Calculated properties

Feᵢ–Au_Si in diamond cubic silicon (charge 0, spin 3/2, about Cs symmetry, nucleus: Si with 4 Si at 2.35 to 2.41 Å and 1 Fe at 2.64 Å, 2.64 Å from the atom with the most spin) was studied in PBEsol on HSE06 geometries (remark: another electronic state than HSE06's; not a gapped ground state in this method; the isotropic part lacks core polarization), where its isotropic hyperfine interaction with the ²⁹Si nucleus equals -2.15 MHz and its ²⁹Si anisotropic hyperfine parameter b (with A∥ = a + 2b) equals -1.10 MHz. Ti_Si–N_C in 4H-silicon carbide (4H polytype, charge 0, spin 1/2, on the hexagonal site of C and the quasi-cubic site of Si, about Cs symmetry, nucleus: Si with 4 C at 1.83 to 1.90 Å, 3.11 Å from the atom with the most spin, mean of 2 alike) was studied in HSE06 (remark: rough, as it's sensitive to the k-mesh; the isotropic part lacks core polarization), where its isotropic hyperfine interaction with the ²⁹Si nucleus equals -26.7 MHz and its ²⁹Si anisotropic hyperfine parameter b (with A∥ = a + 2b) equals -1.40 MHz. Si_N–Si_N in β-silicon nitride (charge -1, spin 1/2, on the N site with 3 Si at a mean 1.73 Å and the N site with 3 Si at a mean 1.73 Å, about C1 symmetry, nucleus: Si with 4 N at 1.72 to 1.80 Å, 2.7 Å from the atom with the most spin) was studied in PBEsol on HSE06 geometries (remark: this charge is never the stable one; the isotropic part lacks core polarization), where its isotropic hyperfine interaction with the ²⁹Si nucleus equals -5.62 MHz and its ²⁹Si anisotropic hyperfine parameter b (with A∥ = a + 2b) equals -10.6 MHz.